Simulation summary

* FeRh2Sb (I4/mmm): PBE magnetization M 0.84 Bohr magnetons per atom; vs expt.: FeRh2Sb (phase not stated): saturation moment per atom 0.7 μB (77 K, in 7 kOe)
* Fe3Co2Ni(11-20) surface (P-3m1), 4.0 Å film: PBE magnetization M 2.15 Bohr magnetons per atom
* PdCo5NiAgIn4 (Pmm2): PBE magnetization M 0.54 Bohr magnetons per atom
* beta-FeB (Pnma), (001) surface, 5.9 Å film: LDA magnetization M 0.82 Bohr magnetons per atom
* RuIrCo3(110) surface (I4mm), 5.5 Å film: r2SCAN magnetization M 1.28 Bohr magnetons per atom
* PtNi2, film with its surfaces parallel to the (110) planes, about 8 Å thick ({100} on the underlying cubic axes): LDA magnetization M 0.49 Bohr magnetons per atom
* iron platinum, film with its surfaces parallel to the (110) planes, about 11 Å thick ({100} on the underlying cubic axes): PBE magnetization M 1.70 Bohr magnetons per atom
* 2H-vanadium(IV) sulfide (P63/mmc), 2D form, 1 layer: LDA magnetization M 0.00 Bohr magnetons per atom